DFT results

Rb2Pb2Si2O7 (P-3m1) by DFT-r2SCAN => distance to the next valence band 0.00 eV